Simulation summary

| crystal | space group | method | E_f [eV per atom] |
|---|---|---|---|
| GeC7 | P-43m | MACE-MPA-0 (machine-learned potential) | 0.74 |
| ilmenite-type lithium metaarsenate | - | MACE-MPA-0 (machine-learned potential) | -1.72 |